DFT results

- amorphous form of InGaZnO4, O atom (bonded to 2 In and 1 Ga; 2.73 Å from the defect) at interstitial H (charge -1; as H on metal; nearest metals In at 1.8 Å, Zn at 2.0 Å, In at 2.2 Å, In at 2.7 Å and Zn at 2.8 Å): HSE06 on r²SCAN geometries (remark: such values missed their lab check; a learned potential made the glass; usually not the lowest form at this charge) ¹⁷O quadrupolar coupling constant C_Q 5.59 MHz
- a-In–Ga–Zn–O with cation ratio In:Ga:Zn = 2:1:1, O atom (bonded to 2 In, 1 Ga and 1 Zn; 3.11 Å from the defect) at an O vacancy (charge +2; the missing O was bonded to 2 In and 1 Zn; nearest metals In at 2.5 Å, In at 2.5 Å, Zn at 2.6 Å, Ga at 2.7 Å and Ga at 3.4 Å): r2SCAN (remark: such values missed their lab check; a learned potential made the glass; the sign means little, as η is near 1) ¹⁷O quadrupolar coupling constant C_Q 2.08 MHz, electric field gradient asymmetry parameter 1
- amorphous In-Ga-Zn oxide (In:Ga:Zn = 1:1:4), O atom (bonded to 2 Ga and 1 Zn; 3.16 Å from the defect) at interstitial H (charge -1; as H on metal; nearest metals Ga at 1.6 Å, Zn at 2.6 Å, Zn at 2.9 Å, Zn at 3.0 Å and Zn at 3.0 Å): r2SCAN (remark: such values missed their lab check; a learned potential made the glass; usually not the lowest form at this charge) ¹⁷O quadrupolar coupling constant C_Q 5.64 MHz, electric field gradient asymmetry parameter 0.34
- a-In–Ga–Zn–O with cation ratio In:Ga:Zn = 1:1:2, O atom (bonded to 2 In and 2 Zn; 3.44 Å from the defect) at an O vacancy holding one H (charge -1; as H on metal; the missing O was bonded to 2 In and 2 Zn; nearest metals In at 1.7 Å, Zn at 1.9 Å, Zn at 2.0 Å, Zn at 2.6 Å and Zn at 3.3 Å): r2SCAN (remark: such values missed their lab check; a learned potential made the glass; it may ionize in a larger cell; metals trap two of the electrons, and in HSE06 such forms are almost never as stable as charge +1; includes a lasting rearrangement of the glass) ¹⁷O quadrupolar coupling constant C_Q 2.92 MHz, electric field gradient asymmetry parameter 0.07
- a-In–Ga–Zn–O with cation ratio In:Ga:Zn = 5:1:3, O atom (bonded to 1 In, 1 Ga and 1 Zn; 2.91 Å from the defect) at interstitial H (charge -1; as H on metal; nearest metals Zn at 1.7 Å, Ga at 1.7 Å, Zn at 2.8 Å, Zn at 2.9 Å and Ga at 3.1 Å): LAK on r²SCAN geometries (remark: such values missed their lab check; a learned potential made the glass; usually not the lowest form at this charge; includes a lasting rearrangement of the glass) ¹⁷O quadrupolar coupling constant C_Q 5.11 MHz